DFT results

[r2SCAN+U] ZnFeO₃ (space group P1̄, No. 2): formation enthalpy = -1.43 eV/atom
[r2SCAN meta-GGA] Mg3Pt12Si (space group P4/mmm): formation enthalpy = -0.56 eV/atom
[r2SCAN meta-GGA] WPt₁₂Ga₃ (space group P4/mmm, No. 123): formation enthalpy = -0.42 eV/atom
[r2SCAN+U] vanadyl difluoride (space group P1, No. 1): formation enthalpy = -2.85 eV/atom
[r2SCAN meta-GGA] Er₄Si₂O₇S₃ (space group I4₁/amd, No. 141): formation enthalpy = -3.19 eV/atom
[r2SCAN+rVV10] Cs2Mn3Se4 (space group Ibam): formation enthalpy = -1.23 eV/atom
[r2SCAN meta-GGA] La₂Mg₄PdPt (space group Amm2, No. 38): formation enthalpy = -0.65 eV/atom
[r2SCAN meta-GGA] CaRhN (space group P4/mmm, No. 123): formation enthalpy = -0.72 eV/atom
[r2SCAN meta-GGA] Ta₂NbWB₄ (space group Amm2, No. 38): formation enthalpy = -0.76 eV/atom
[r2SCAN+rVV10] defect stannite ZnIn2Se4 (space group I-42m): formation enthalpy = -0.74 eV/atom
[r2SCAN+rVV10] W₃MoTe₄Se₄ (space group P6̄m2, No. 187): formation enthalpy = -0.35 eV/atom
[r2SCAN meta-GGA] Fe2Ni5Rh (space group Pbam): formation enthalpy = -0.14 eV/atom